SiHMe3 adsorbed on bare Al(111), intact molecule, surface coverage 0.91 nm^-2
functional: r2SCAN+rVV10
ΔWF on adsorption: -0.66 eV

gaseous NBr3, name: nitrogen tribromide
functional: G0W0@ωB97X-D3(BJ)//ωB97X-D3(BJ)
vertical ionization energy from occupied level 1 (counted from the HOMO, degenerate levels as one): 9.8 eV
vertical ionization energy from occupied level 2 (counted from the HOMO, degenerate levels as one): 10.6 eV
vertical ionization energy from occupied level 3 (counted from the HOMO, degenerate levels as one): 11.0 eV
vertical ionization energy from occupied level 4 (counted from the HOMO, degenerate levels as one): 12.0 eV
vertical ionization energy from occupied level 5 (counted from the HOMO, degenerate levels as one): 14.4 eV
vertical ionization energy from occupied level 6 (counted from the HOMO, degenerate levels as one): 15.6 eV

Si(100)-(2×1) with every dimer capped by one NH2 and one H, the NH2 groups aligned on one side of the row, Si atom (bonded to 3 Cl and Si) of intact adsorbed Si2Cl6, surface coverage 0.85 nm⁻²
functional: r2SCAN on r2SCAN+rVV10 geometries
ground-state Bader charge of Si: 1.99 e
Bader atomic charge q(Si) in the core-hole final state, hole charge counted: 1.38 e
Bader electron gain ΔN of the adsorbate in response to core ionization (overestimates the transferred charge): 0.10

Ru(EtCp)2 adsorbed on fluorinated monoclinic HfO2(001), with 7.6 bridging F per nm², coverage 0.95 per nm², intact
functional: rev-vdW-DF2//r2SCAN+rVV10
remark: not checked against measurements; one of several forms of this termination; the surface is metastable, as it has a lower form
adsorption energy E_ads (negative = exothermic): -0.80 eV

second intermediate in the aqueous cleavage of the Si-Si bond of SiH(OSiH3)(SiH3)-SiH3 (a cluster model of silicon's native oxide) by water (helped by H3PO4), 3 further explicit waters, etchant at 1 mol/L, associative path; at this point: with the bond broken and a new group on the center
functional: ωB97M-V/SMD//B3LYP-D4
IAO charge on the central Si atom: 1.16 e
net atomic charge of the leaving Si from IAO population analysis: -0.23 e

rutile TiO2, Ru substitutional on Ti, charge +1, spin 3/2, about D2h symmetry, nucleus: Ti with 6 O at 1.93 to 2.02 Å, 3.59 Å from the atom with the most spin, mean of 4 alike
functional: HSE06
remark: hardly checked against measurements for such a metal
⁴⁷Ti isotropic hyperfine coupling constant: -0.75 MHz
axial component of the ⁴⁷Ti hyperfine tensor, (A∥ − a_iso)/2: -0.17 MHz

amorphous indium gallium zinc oxide with an atomic ratio of In:Ga:Zn = 5:1:6, In atom (bonded to 5 O; 3.78 Å from the defect) at an O vacancy holding one H (charge -1; as H on metal; the missing O was bonded to 2 In and 2 Zn; nearest metals Zn at 2.0 Å, In at 2.0 Å, Zn at 2.2 Å, In at 2.4 Å and Zn at 3.1 Å)
functional: LAK on r2SCAN geometries
remark: such values missed their lab check, which had only other elements; a learned potential made the glass; it may ionize in a larger cell; metals trap two of the electrons, and in HSE06 such forms are almost never as stable as charge +1; the sign means little, as η is near 1
¹¹⁵In quadrupole coupling C_Q (eQV_zz/h): -262 MHz

α-cristobalite SiO2(101) with 4.9 single silanols per nm², band of the O-H stretch of weakly hydrogen-bonded OH bonded to Hf and Si (mixed with the O-H stretch of weakly hydrogen-bonded OH bonded to Si; one mode per cell) at the reacting site after the step O-HfBr3* + H → O-HfBr2* + HBr (earlier: HfBr4 binds at O-H and loses Br as HBr), 1.6 nm² cell
functional: r2SCAN+rVV10
remark: such values missed their lab check in r2SCAN+rVV10; the product may have lower forms
band position (harmonic approximation): 3570 cm⁻¹
harmonic frequency with H replaced by D: 2601 cm⁻¹

Ge(100)-2×1 with both atoms of every dimer capped by a single H, reaction Ge-H* + AlCl3 → Ge-Cl* + AlHCl2 (ligand's swap with surface hydrogen), 1.28 nm² supercell
functional: transition-state theory on rev-vdW-DF2//r2SCAN+rVV10
remark: not checked against measurements; the products lie above the transition state
log10 k (s⁻¹) for barrier crossing from the adsorbed state, 300 °C: 6.6
log10 k (s⁻¹) for barrier crossing from the adsorbed state, 400 °C: 7.5

the aqueous cleavage of the Si-O bond of Si(OH)3-OGe(OH)3 (a cluster model of SiGe's oxide) by HF2⁻ with NH4⁺, 3 further explicit waters, etchant at 1 mol/L, its parts already together, associative path
functional: ωB97M-V/SMD//B3LYP-D4
remark: this method missed its lab check
electronic energy ΔE of the product complex referenced to the free reactants: -87.2 kJ mol⁻¹

amorphous indium zinc oxide with an atomic In:Zn ratio of 1:1, O atom (neighbours Zn at 1.89 Å (which has 3 O), Zn at 1.99 Å (4 O), Zn at 2.10 Å (6 O), In at 2.19 Å (6 O); 2.65 Å from the defect) at an O vacancy (charge 0; the missing O was bonded to 1 In and 3 Zn; nearest metals In at 1.9 Å, Zn at 2.0 Å, Zn at 2.3 Å, Zn at 2.4 Å and In at 2.9 Å)
functional: LAK with a full core hole on r2SCAN geometries
remark: such values missed their lab check; a learned potential made the glass; it may ionize in a larger cell
O K-edge XANES onset shift (same atom, with defect minus without): -0.30 eV
O K-edge absorption centroid shift relative to the same atom without the defect: 0.04 eV

first intermediate in the aqueous cleavage of the Si-O bond of Si(CF3)(OH)2-OSiH3 (a cluster model of a low-k film or a silane's monolayer) by HF2⁻, 3 further explicit waters, etchant at 1 mol/L, associative path; at this point: adduct
functional: ωB97M-V/SMD//B3LYP-D4
WBI(Si–O_leaving): 0.67
IAO charge on the central Si atom: 1.77 e
net atomic charge of the leaving O from IAO population analysis: -1.02 e
Wiberg bond index of the newly formed Si–F bond: 0.46

P-on-Mo substitution at the tetragonal-MoSi2(110)/Ru(0001) coincidence interface, 1.24 nm² of interface per solute atom, supercell with 7:19 surface cells, rotation angle 4.2°, in-plane strains in Ru of 1.6% and 1.3%
functional: r2SCAN
remark: not checked against measurements; an idealized interface, with no sites tried inside the Ru
min E_seg vs. substitutional solute in bulk MoSi2 (E_seg < 0: segregation favored): -3.64 eV

Ta segregated to the coincidence interface between Ru(0001) and N-terminated wurtzite AlN(000-1), one solute per 0.76 nm² of interface, lattice-matched at 4:3 surface cells with a 30° twist, mismatch strain of 0.5% and 0.5% taken up by AlN
functional: r2SCAN
remark: not checked against measurements; an idealized interface, with no sites tried inside the AlN
fracture-surface segregation energy of a solute in Ru, from a bulk substitutional site to the Ru fracture surface, negative if bound: -0.39 eV

Al(CH3)2Cl* → Al(CH3)2* + Cl* on Al/Ni-terminated NiAl(110) with 1.2 iPr-amd per nm², 1.64 nm² cell, iPr-amd: N,N'-diisopropylacetamidinate
functional: rev-vdW-DF2
TS Al···Cl distance (bond cleavage): 2.84 angstrom
magnitude of the imaginary frequency at the transition state in the rigid-slab approximation: 62 cm⁻¹
total net Bader charge of the adsorbed species in the TS geometry: -0.21 e
ZPVE correction to the forward barrier height: -0.02 eV

amorphous indium zinc oxide with an atomic In:Zn ratio of 5:1, O atom (bonded to 3 In and 1 Zn; 3.85 Å from the defect) at interstitial H (charge -1; as H on metal; nearest metals In at 1.8 Å, In at 2.2 Å, In at 2.8 Å, In at 3.0 Å and In at 3.3 Å)
functional: LAK on r2SCAN geometries
remark: such values missed their lab check; a learned potential made the glass; the structure isn't a minimum in HSE06; usually not the lowest form at this charge
¹⁷O quadrupole coupling constant (C_Q): 1.57 MHz

monoclinic ZrO2, H in an interstitial position paired with a Ta substitutional on Zr, charge -1, spin 1/2, about C1 symmetry, nucleus: O with 3 Zr at 2.15 to 2.20 Å, 1 H at 2.25 Å and 1 Ta at 2.25 Å, 2.25 Å from the atom with the most spin
functional: HSE06
principal component of A(¹⁷O) with the smallest absolute value: -2.38 MHz
principal component of A(¹⁷O) with the second-largest magnitude: 3.36 MHz
oxygen-17 hyperfine interaction tensor eigenvalue farthest from zero: 5.63 MHz
core spin-polarisation contribution to A_iso(¹⁷O): 0.19 MHz

amorphous indium zinc oxide with an atomic In:Zn ratio of 1:5, In atom (bonded to 5 O; 3.95 Å from the defect) at an O vacancy (charge 0; the missing O was bonded to 1 In and 3 Zn; nearest metals Zn at 1.5 Å, Zn at 2.0 Å, Zn at 2.4 Å, In at 2.5 Å and Zn at 3.1 Å)
functional: HSE06 on r2SCAN geometries
remark: such values missed their lab check, which had only other elements; a learned potential made the glass
¹¹⁵In quadrupole coupling C_Q (eQV_zz/h): -152 MHz

pristine (11-20) facet of AlN, reaction N2H4(g) → N2H3* + H* (dissociative adsorption; N2H3 goes to the Al atom and H to the N atom) at two bonded surface atoms (bare Al and bare N), cell area 1.07 nm²
functional: HSE06-D3(BJ)//r2SCAN+rVV10
remark: not checked against measurements
E(pre-reaction complex) − E(surface) − E(gas-phase reactant): -2.49 eV
ΔE_rxn (separated reactants → product): -2.02 eV
reaction energy from separated reactants to product at the most stable site found: -2.46 eV

amorphous indium gallium oxide with an atomic In:Ga ratio of 1:1, O atom (bonded to 1 In and 2 Ga; 2.71 Å from the defect) at an O vacancy with one H 4.3 Å away (charge -1; as H on metal; the missing O was bonded to 1 In and 2 Ga; the metals nearest to the vacant site are Ga at 1.6 Å, Ga at 1.7 Å, In at 1.8 Å, Ga at 2.7 Å and Ga at 4.2 Å)
functional: r2SCAN
remark: not checked against measurements; a learned potential made the glass; metals trap two of the electrons, and in HSE06 such forms are almost never as stable as charge +1; without the cell's charged background, about 0.2 eV higher per unit of positive charge; with the core hole its sign may differ
O 1s XPS binding energy shift (initial-state approximation) referenced to the mean of all O sites in the defect-free film: 0.35 eV
ΔE_B(O 1s, initial state) with respect to the same site in the defect-free cell: 0.16 eV

a free-standing (100) film of 8 cation layers cut from tetragonal (P42/nmc) Hf0.5Zr0.5O2, indexed on a 3.6 × 3.6 × 5.2 Å cell, Hf and Zr in alternate planes, with 3 × (O replaced by NH) on each face per 37 Å² cell
functional: one-shot HSE06 on r2SCAN+rVV10 orbitals and geometries
remark: not checked against measurements; the bare film is only metastable; it may have no barrier to the lower form; only metastable
energy of reaction of the bare film with NH3 to release H2O, per O replaced by NH (exothermic if negative): 0.818 eV

amorphous indium gallium zinc oxide with an atomic ratio of In:Ga:Zn = 2:1:3, O atom (bonded to 1 Ga and 3 Zn; 2.92 Å from the defect) at interstitial H (charge +1; as a hydroxyl; nearest metals Ga at 2.5 Å, In at 2.5 Å, Ga at 2.8 Å, Zn at 2.9 Å and In at 2.9 Å)
functional: r2SCAN
remark: such values missed their lab check; a learned potential made the glass
¹⁷O quadrupole coupling constant (C_Q): -2.79 MHz
η (EFG): 0.52

atomic H adsorbed on Si-terminated MnP-type RhSi(011) (axes b < a < c) precovered with 8.2 I per nm², 1.58 nm² cell
functional: r2SCAN+rVV10//rev-vdW-DF2
remark: the same calculation in rev-vdW-DF2 missed its lab check on clean surfaces
formation energy E_f with respect to gaseous H2: -0.30 eV
ΔΔE_ads vs. clean surface (positive = weaker binding): 0.07 eV

SnCl4 adsorbed on bare cubic TaN(100), distorted, coverage 0.65 per nm², reacted: split into SnCl2 (on Ta) and 2 × Cl (on Ta), 2 Sn-Cl bonds opened
functional: r2SCAN+rVV10
remark: this method missed its lab check; the thin slab distorts; the surface is metastable, as it has a lower form; other products may be lower
reactive adsorption energy E_ads vs. gas-phase adsorbate (more negative = stronger binding): -7.15 eV